{"compound": "NiO₂₄P₆Sn₂Ti₃", "space_group": "R3", "method": "r²SCAN+U", "site moments (Ni) [μB]": 1.72}
{"compound": "CuTi4Se8", "space_group": "F-43m", "method": "r²SCAN", "site moments (Ti) [μB]": 0.16}
{"compound": "PbZnCoF6", "space_group": "P-31c", "method": "r²SCAN+U", "site moments (Co) [μB]": 2.65}
{"compound": "(O2)Zn2F6", "space_group": "P2/c", "method": "r²SCAN+rVV10", "site moments (Zn) [μB]": 0.17, "site moments (O) [μB]": -0.32}